Computed values

HSE06 (relaxed in HSE06) gives amorphous indium gallium oxide (In:Ga = 2:1 in atomic ratio) with interstitial oxygen (at a site where it rests at charge 0 as a peroxide ion, with O bonded to Ga at 1.92 Å, In at 2.18 Å, and O bonded to In at 2.15 Å, In at 2.26 Å) (remark: a learned potential made the glass; not checked against measurements, and a related check on crystals missed; one site in one model) an effective electron correlation energy (U) of -0.93 eV.

TASK predicts that oxygen interstitial close to the amorphous HfO₂/amorphous In₂O₃ interface (2.5 Å into the amorphous HfO2 from interface 1, bonded to 2 Hf + 1 O at charge +2, bonded to 3 Hf at charge -2) (remark: one site in one model; its depth differs with its charge; the same calculation in HSE06 missed its lab check) has a U_eff (q = +1) of 0.17 eV.